How well do first-principles methods describe Mn3Ni2Si (Fd-3m)?

Lattice constant a
- calculated, DFT-PBEsol: 10.51 Å
- calculated, DFT-PBE: 10.67 Å
- measured: 10.757 Å (eta (unfilled Ti2Ni type))